With r²SCAN+rVV10, we obtain for the reaction Si-N + HF → Si-F + H-N of one molecule with one Si-N bond in non-crystalline SiOCN with 11 atom % H (represented by Si<sub>40</sub>O<sub>40</sub>N<sub>18</sub>C<sub>10</sub>H<sub>14</sub>) (at one 1.73 Å bond picked for a low transition state, with the attacked Si bonded to 2 O, 1 N and 1 C, and the leaving N to 3 Si at angles of 107° and 135° to the bond, in the product) (remark: the glass is a bond-switching model; the attacked bond doesn't fully break) a r(Si_attacked–N_leaving) of 1.94 Å, an internuclear distance r between the attacked silicon and the fluorine of the attacking molecule of 1.71 Å, an internuclear distance r from the transferred H to the F of the attacking molecule of 2.02 Å and a N(leaving)–H(transferred) distance of 1.03 Å. With r²SCAN+rVV10, we obtain for the reaction Si-N + NH3 → Si-NH2 + H-N of one molecule with one Si-N bond in Si<sub>36</sub>N<sub>22</sub>C<sub>28</sub>H<sub>54</sub> model of a-SiCN:H at 39 at% H (at one 1.77 Å bond picked as typical, with the attacked Si bonded to 1 N and 3 C, and the leaving N to 3 Si at angles of 113° and 119° to the bond, in the product) (remark: the glass is a bond-switching model) a r(Si_attacked–N_leaving) of 3.36 Å, an internuclear distance r between the attacked silicon and the nitrogen of the attacking molecule of 1.78 Å, an internuclear distance r from the transferred H to the N of the attacking molecule of 1.63 Å and a N(leaving)–H(transferred) distance of 1.05 Å. Calculations on the reaction Si-N + NH3 → Si-NH2 + H-N of one molecule with one Si-N bond in amorphous SiBCN with 8% H (modelled as Si28B24N54C8H10) (at one 1.74 Å bond picked as typical, with the attacked Si bonded to 4 N, and the leaving N to 1 B and 2 Si at angles of 116° and 121° to the bond, in the product) with r²SCAN+rVV10 (remark: the glass is a bond-switching model; other bonds change too; the attacked bond doesn't fully break) yield a r(Si_attacked–N_leaving) of 1.99 Å, an internuclear distance r between the attacked silicon and the nitrogen of the attacking molecule of 1.77 Å, an internuclear distance r from the transferred H to the N of the attacking molecule of 3.58 Å and a N(leaving)–H(transferred) distance of 1.06 Å. Calculations on the reaction Si-N + HF → Si-F + H-N of one molecule with one Si-N bond in amorphous silicon nitride with 20 at.% incorporated H (SiN:H, simulated as Si<sub>44</sub>N<sub>62</sub>H<sub>26</sub>) (with the unreacted molecule adjacent to a single typical 1.8 Å bond, target Si 4-fold coordinated by N, leaving N 3-fold by Si at 113° and 140° to the bond) with r²SCAN+rVV10 (remark: the glass is a bond-switching model) yield a r(Si_attacked–N_leaving) of 1.80 Å, an internuclear distance r between the attacked silicon and the fluorine of the attacking molecule of 3.65 Å, an internuclear distance r from the transferred H to the F of the attacking molecule of 0.99 Å and a N(leaving)–H(transferred) distance of 4.43 Å. With r²SCAN+rVV10, we obtain for the reaction Si-N + H2 → Si-H + H-N of one molecule with one Si-N bond in Si<sub>2</sub>N<sub>2</sub>O glass (at one 1.73 Å bond picked as typical, with the attacked Si bonded to 1 O and 3 N, and the leaving N to 3 Si at angles of 86° and 119° to the bond, with the molecule beside it, before it reacts) (remark: a learned potential made the glass) a r(Si_attacked–N_leaving) of 1.73 Å, a d(Si–H) between the attacked atom and the attacking atom from the molecule of 3.60 Å, a distance d(H–H) between the molecule's attacking atom and the atom being transferred of 0.74 Å and a N(leaving)–H(transferred) distance of 2.23 Å.